Simulation summary

crystal & symmetry & system & functional & remark & defect formation energy [eV] \\
\hline
HfPd$_2$Cu & P4/mmm & neutral Cu vacancy, pure-element reservoirs, 32-atom supercell & MACE-MPA-0 (machine-learned potential) & - & 0.7 \\
TiCrCo$_2$ & P4/mmm & neutral Ti vacancy, pure-element reservoirs, 32-atom supercell & DFT (PBEsol) & - & 3.5 \\
W$_2$Mo$_5$ & I4/mmm & neutral Mo vacancy (next to 4 Mo and 4 W), 35-site supercell, μ_W at the W-rich limit & SevenNet-l3i5 (machine-learned potential) & - & 3.2 \\
C15 ScIr2 & Fd-3m & neutral Sc vacancy, 24-atom cell, Ir-rich & DFT-LDA & doubtful: it includes the strain energy of another functional's geometry & 3.0 \\